Simulation summary

Calculations on tetragonal Mg7Fe3O10 (P4/mmm, tetragonal) with r2SCAN+U yield a maximum local magnetic moment of 3.43 Bohr magnetons, a magnetization of 0.00 T and a ferromagnetic stabilization energy relative to the lowest competing magnetic order of -44 meV per magnetic atom.
Calculations on La4Ag6O4Se5 (I4/mmm) with DFT (PBE) yield a V/N of 20.6 Å^3/atom.
Calculations on cubic LaIr3B (Pm-3m, cubic) with DFT (PBE) yield a theoretical band gap Eg of 0.00 eV.
Calculations on HgAuSCl (Pbcm) with r2SCAN+D3 yield a theoretical band gap Eg of 2.53 eV.
Calculations on orthorhombic Nb3B2H3 (Pmmn, orthorhombic) with DFT (r2SCAN) yield a formation enthalpy of -0.49 eV per atom.
Calculations on tetragonal Cs2FeTiO4 (I-4, tetragonal) with r2SCAN+U yield a mass density of 4.64 g/cm3.
With DFT (PBE), we obtain for tetragonal AuUSe (P4/nmm, tetragonal) a mass density of 12.45 g/cm3, an energy above the convex hull of competing phases of 72 meV atom⁻¹, an E_coh per atom of 4.67 eV per atom and a DOS at EF of 2.10 per eV per atom.
Calculations on CsFeNiSb2 (Pmma) with DFT (r2SCAN) yield a theoretical band gap Eg of 0.00 eV.
Calculations on hexagonal CdTe (P6422, hexagonal) with DFT (r2SCAN) yield a formation enthalpy of -0.47 eV per atom. Measurements on CdTe (zincblende, F-43m) find a formation enthalpy of -22.1 kcal/mol.
Calculations on antifluorite Na2S (Fm-3m, cubic) with DFT (r2SCAN) yield a formation enthalpy of -1.27 eV per atom. As measured, it has a formation enthalpy of -372 kJ/mol (cubic, 298 K).
Calculations on cubic RbF3 (Pa-3, cubic) (without spin polarization) with DFT (r2SCAN) yield a V/N of 20.0 Å^3/atom.
With DFT (r2SCAN), we obtain for perovskite YVO3 (Pnma, orthorhombic) a mass density of 5.56 g/cm3, an energy above the convex hull of competing phases of -42 meV atom⁻¹ and an E_coh per atom of 6.77 eV per atom.
With r2SCAN+rVV10, we obtain for Sr6SbAsN2 (Fm-3m) (no spin) a formation enthalpy of -1.14 eV per atom.
With DFT (r2SCAN), we obtain for calcite CaCO3 (R-3c) a mass density of 2.71 g/cm3, an energy above the convex hull of competing phases of -223 meV atom⁻¹ and an E_coh per atom of 6.08 eV per atom. Experimentally, it has a density of 2.7 g/cm³ (calcite) and a cohesive energy of 2849.3 kJ/mol (298 K, enthalpy of atomisation at 298.15 K).
Calculations on trigonal La2IrSi (P-3m1, trigonal) with DFT (PBE) yield a total magnetic moment per atom of 0.00 μB per atom.
Calculations on orthorhombic Cs3NaSn4 (Cmcm, orthorhombic) with DFT (PBE) yield a formation enthalpy of -0.32 eV per atom.
With r2SCAN+rVV10, we obtain for rhombohedral Tc3S2Br5 (R3, rhombohedral) a formation enthalpy of -0.63 eV per atom.
Calculations on Zr3Bi (P63/mmc) with DFT (r2SCAN) yield a total magnetic moment per atom of 0.00 μB per atom.
Calculations on orthorhombic Ba3SbI3 (Pmmm, orthorhombic) with r2SCAN+rVV10 yield a total magnetic moment per atom of 0.00 μB per atom.
Calculations on monoclinic La2Ni2I (C2/m, monoclinic) with DFT (r2SCAN) yield a maximum local magnetic moment of 0.09 Bohr magnetons, a magnetization of 0.02 T, an absolute spin polarisation at the Fermi level of 4 % and a ferromagnetic stabilization energy relative to the lowest competing magnetic order of 1 meV per magnetic atom.
Calculations on trigonal HfTeS (P3m1, trigonal) with DFT (r2SCAN) yield a V/N of 28.0 Å^3/atom.
Calculations on orthorhombic Cs2AgAsSe4 (Fddd, orthorhombic) with r2SCAN+rVV10 yield a mass density of 4.63 g/cm3, an energy above the convex hull of competing phases of 20 meV atom⁻¹ and an E_coh per atom of 3.04 eV per atom.
Calculations on rhombohedral LaUN2 (R-3m, rhombohedral) with DFT (r2SCAN) yield a maximum local magnetic moment of 1.25 Bohr magnetons, a magnetization of 0.00 T, an absolute spin polarisation at the Fermi level of 0.0 % and a ferromagnetic stabilization energy relative to the lowest competing magnetic order of -19 meV per magnetic atom.
Calculations on monoclinic Bi2O2(NO3)(OH) (Cm, monoclinic) with optB86b-vdW yield a V/N of 12.8 Å^3/atom.
Calculations on tetragonal BeGa2S4 (I-4, tetragonal) with DFT (r2SCAN) yield a lightest principal electron mass of 0.40 m₀, a maximum directional electron effective mass of 1.13 m₀, a m*_DOS,e of 0.56 m₀, a splitting between the lowest and next conduction bands at the conduction band minimum of 0.13 eV, a smallest splitting between the lowest and next conduction bands near the conduction band minimum of 0.12 eV and a minimum eigenvalue of the hole effective-mass tensor of 0.77 m₀.
Calculations on rhombohedral CdPdF6 (R-3, rhombohedral) with DFT (r2SCAN) yield a mass density of 5.11 g/cm3, an energy above the convex hull of competing phases of -79 meV atom⁻¹ and an E_coh per atom of 3.17 eV per atom. Experiment gives CdPdF6 (R-3) a density of 5.07 g/cm³ (LiSbF6 type, direct density measurement).
With the RPA on formation and cohesion (on PBEsol's orbitals), we obtain for hexagonal LiBaAs (P63/mmc, hexagonal) a RPA cohesive energy of 3.17 eV per atom.
With r2SCAN+rVV10, we obtain for triclinic Li4Cr2TcO7 (P1, triclinic) a ferromagnetic stabilization energy relative to the lowest competing magnetic order of -97.3 meV per magnetic atom.
Calculations on tetragonal LuFe4Si2 (P42/mnm, tetragonal) with DFT (PBEsol) yield a formation enthalpy of -0.53 eV per atom.
With hybrid DFT (HSE06), we obtain for orthorhombic LiLaGe (Pnma, orthorhombic) a total magnetic moment per atom of 0.00 μB per atom.
Calculations on hexagonal YIrSn (P-62m, hexagonal) with r2SCAN+rVV10 yield a V/N of 20.8 Å^3/atom.
With DFT (r2SCAN), we obtain for orthorhombic FrCuF3 (C2221, orthorhombic) a theoretical band gap Eg of 1.79 eV.